With DFT (PBEsol), we obtain for Hf substituting for Zr (13-fold site) in Zr6CoIn2 [P-62m] (1 in 18) a substitution energy of 0.15 eV.
With optB88-vdW, we obtain for the point defect N_O in barium lanthanum ruthenium oxide Ba2LaRuO6 [R-3, #148] (site fraction 1/18) (remark: not the ground state) a net spin moment of the cell of 5.998 μB and a largest spin moment on one atom of 1.863 μB.